DFT results

a Si vacancy near the interface of Si3N4 on Si(111), 3.7 Å into the Si from interface 1, at a site bonded to 4 Si, Fermi level at the VBM of Si, against Si by DFT-r2SCAN (remark: one site in one model; not checked against measurements) -> ΔE_f, charge state +2 2.72 eV
As vacancy near the heterointerface of In0.5Al0.5As grown pseudomorphically on In0.5Ga0.5As(001), 0.7 Å into the In0.5Ga0.5As from interface 1, at a site bonded to 1 Al + 1 Ga + 2 In, Fermi level at the VBM of In0.5Ga0.5As, against grey As by DFT-r2SCAN (remark: one site in one model; the defect moves or rebonds away from this site; not converged with the cell's size; not checked against measurements) -> ΔE_f, charge state -3 5.30 eV
m-ZrO2, complex formed by a tantalum substitutional on zirconium and a calcium substitutional on zirconium (TaZr–CaZr), most stable geometry for each charge state by DFT-HSE06 (remark: not checked against measurements) -> formation energy relative to the unstrained crystal at -1.5% hydrostatic volume strain, charge -1, Fermi energy at the valence band edge 73 meV, formation energy relative to the unstrained crystal at +1.5% hydrostatic volume strain, charge -1, Fermi energy at the valence band edge -67 meV, change in defect formation energy at -2% biaxial strain in the (001) plane for charge state -1, with the Fermi level at the VBM 201 meV, change in defect formation energy at +2% biaxial strain in the (001) plane for charge state -1, with the Fermi level at the VBM -177 meV, formation energy change ΔE_form at the VBM for defect charge -1 (uniaxial stress ∥ [100], -1% strain) 55 meV, formation energy change ΔE_form at the VBM for defect charge -1 (uniaxial stress ∥ [100], +1% strain) -57 meV
the gas-phase ligand exchange SiBr4 + Ga(CH3)3 → SiBr3CH3 + Ga(CH3)2Br by r2SCAN-D4//ωB97X-D3(BJ) (remark: not checked against measurements) -> enthalpy of reaction at 298 K -100.8 kJ/mol